Calculated properties

Within r2SCAN, AlGa3NAs3 (Pmm2) is found to have a lattice constant a of 3.814 Å, a lattice constant b of 3.818 Å, a lattice constant c of 10.67 Å, a density of 5.074 g/cm³ and a mean distance to the nearest neighbour of 2.299 Å. AlGaNP (P3m1) (at 3 GPa) was studied in r2SCAN, where its lattice constant a equals 3.482 Å, its lattice constant c equals 5.758 Å, its density equals 3.891 g/cm³, its mean distance to the nearest neighbour equals 2.020 Å, its shortest distance from N to its first shell of neighbours equals 1.872 Å and its longest distance from N to its first shell of neighbours equals 2.091 Å. Cu3Ba2S5 (Cmmm) (+2% (001) biaxial strain) was studied in PBEsol, where its lattice constant a equals 4.674 Å, its lattice constant b equals 23.87 Å, its lattice constant c equals 4.241 Å, its density equals 4.391 g/cm³, its mean distance to the nearest neighbour equals 2.431 Å and its shortest distance from S to its first shell of neighbours equals 2.215 Å. Cu3Ni3Sn2 (Fmmm) (-3% biaxial strain in the (100) plane) was studied in r2SCAN, where its lattice constant a equals 7.584 Å, its lattice constant b equals 7.268 Å, its lattice constant c equals 7.477 Å, its density equals 9.736 g/cm³, its mean distance to the nearest neighbour equals 2.607 Å and its shortest distance from Cu to its first shell of neighbours equals 2.607 Å. SrGeNb2O8 (C2/m) was studied in HSE06, where its lattice constant a equals 8.875 Å, its lattice constant b equals 5.777 Å, its lattice constant c equals 7.150 Å, its density equals 4.295 g/cm³, its mean distance to the nearest neighbour equals 1.889 Å and its β of the conventional cell equals 90.09 °. TiCrNaS4 (Cm) (at 5 GPa) was studied in HSE06, where its lattice constant a equals 13.17 Å, its lattice constant b equals 3.424 Å, its lattice constant c equals 5.803 Å, its density equals 3.212 g/cm³, its mean distance to the nearest neighbour equals 2.405 Å and its shortest distance from Cr to its first shell of neighbours equals 2.371 Å. Cd2Mg2SSe3 (Amm2) was studied in r2SCAN, where its lattice constant a equals 4.225 Å, its lattice constant b equals 8.472 Å, its lattice constant c equals 11.89 Å, its density equals 4.233 g/cm³, its mean distance to the nearest neighbour equals 2.542 Å and its mean distance from Se to its 4 nearest neighbours equals 2.606 Å. InZn3LaBa (P3m1) was studied in PBEsol, where its lattice constant a equals 4.757 Å, its lattice constant c equals 7.924 Å, its density equals 6.278 g/cm³ and its mean distance to the nearest neighbour equals 2.943 Å.